CdZnSeTe [P3m1] | PET-OMat-S (machine-learned potential) (remark: without LO-TO splitting) | highest-frequency Γ mode without LO–TO splitting: 194 cm^-1